Task: estimate the r2SCAN meta-GGA result for N solute at the 52.2° asymmetric (3 $\bar{4}$ 0)/(2 $\bar{1}$1 10) boundary, Σ75, in FCC Cu (lowest arrangement found, 2.09 solute atoms per nm²).
Answer: closest N-Cu approach 1.89 Å, mean Bader charge on solute N -1.23 e and mean volume of the Voronoi polyhedra centred on solute nitrogen atoms 8.1 Å3